DFT results

| Formula | Case | Method | Remark | Result |
|---|---|---|---|---|
| amorphous SiO2 after drying, with 1.4 free OH/nm² and exposed, strained Si centers | O atom (bonded to C, and to Si of the surface) of intact adsorbed acetic acid, at a coverage of 0.69/nm² | r2SCAN on r2SCAN+rVV10 geometries | one small patch, and a learned potential made the glass; the surface is metastable, as it has a lower form; at best metastable, as a reacted form is lower | Bader atomic charge q(O) in the electronic ground state -1.32 e; QTAIM charge of O in the presence of the core hole, including the hole's charge -0.76 e; screening electrons gained by the adsorbate with the core hole (Bader count, which overstates charge transfer) 0.14 |
| Ru(0001)-(2×2) with 0.25 ML of O in hcp sites | surface O atom (bonded to 3 Ru, and to B of the adsorbate; 0.1 Å above the adsorbate-free surface's top heavy atom) beside intact adsorbed BF3, at a coverage of 0.99/nm² | r2SCAN on r2SCAN+rVV10 geometries | - | Bader atomic charge q(O) in the electronic ground state -1.17 e; QTAIM charge of O in the presence of the core hole, including the hole's charge -0.81 e |